Calculated properties

crystal & space group & method & remark & result \\
\hline
tetragonal Ca₃Cu₂O₄Cl₂ & I4/mmm, #139 & HSE06 & - & sizes of the largest moments within atomic spheres (Cu) 0.66 μB \\
monoclinic YAu₃Ga₂ & C2/m, #12 & r2SCAN & - & energy of formation -0.6 eV per atom \\
monoclinic Mg₂Co₃Ga₅ & C2/c, #15 & r2SCAN & - & mean Bader basin volume (Mg) 6.0 Å³; mean Bader basin volume (Co) 16.1 Å³; mean Bader basin volume (Ga) 17.0 Å³ \\
monoclinic Bi₂Te₂S & P2₁/m, #11 & r2SCAN+rVV10 & - & energy of formation -0.2 eV per atom \\
ZrAs2O7 & P21/c & r2SCAN & - & mean Bader basin volume (Zr) 10.1 Å³; mean Bader basin volume (As) 7.8 Å³; mean Bader basin volume (O) 17.6 Å³ \\
MgCoIrAl & F-43m & r2SCAN & metallic, and in good metals electrons carry most of the heat & bulk over shear modulus 1.57; longitudinal sound speed 5.43 km/s; transverse sound speed 3.19 km/s; mean sound speed 3.53 km/s; Debye temperature 442 K; minimum lattice thermal conductivity 1.2 W/(m K) \\
Y3PdAl3Si2 & P-62m & r2SCAN & - & resistivity times mean free path along worst axis 31.6 ×10⁻¹⁶ Ω m² \\
SrTiNiAs2 & I-4m2 & r2SCAN & - & elastic constant (C11) 133 GPa; elastic constant (C12) 47.8 GPa; elastic constant (C13) 48.3 GPa; elastic constant (C33) 93.2 GPa; elastic constant (C44) 22.9 GPa; elastic constant (C66) 39.7 GPa \\
orthorhombic Ca₇Pt₂Ag₂ & Imm2, #44 & r2SCAN & - & mean Bader basin volume (Ca) 16.7 Å³; mean Bader basin volume (Pt) 48.5 Å³; mean Bader basin volume (Ag) 47.0 Å³ \\
trigonal TiTeSe & P3m1, #156 & r2SCAN+rVV10 & - & field gradient Vzz (Ti) -2.18 ×10²¹ V/m²; field gradient's asymmetry (Ti) 0.00; quadrupole coupling size (Ti) 13.0 MHz; highest NQR line (Ti) 2.79 MHz; field gradient Vzz (Te) -18.2 ×10²¹ V/m²; field gradient's asymmetry (Te) 0.00 \\
Rb3K2NaBr6 & C2/m & r2SCAN+rVV10 & - & quadrupole coupling size (Na) 0.154 MHz; highest NQR line (Na) 0.081 MHz \\
monoclinic NiCoS₄ & P2/m, #10 & r2SCAN+rVV10 & - & mean interband ε2 from 800 to 2500 nm 25 \\
tetragonal CrNi₆Pd & P4/mmm, #123 & r2SCAN & - & nearest neighbours (Cr–Ni) 2.49 Å; nearest neighbours (Ni–Ni) 2.49 Å; nearest neighbours (Ni–Pd) 2.52 Å \\
orthorhombic Ni₅Pt₂Sb & Fmmm, #69 & r2SCAN & - & states at the Fermi level 1.16 per eV per atom \\
Li2TiS3 & C2/m & r2SCAN & - & gap slope with pressure -38.3 meV/GPa; calculated gap slope with log volume 2.06 eV; calculated least direct gap slope with log volume 1.88 eV; hydrostatic bulk modulus 53.6 GPa \\
monoclinic La₃Al₂Sn₄ & C2/m, #12 & r2SCAN & - & states at the Fermi level 0.49 per eV per atom \\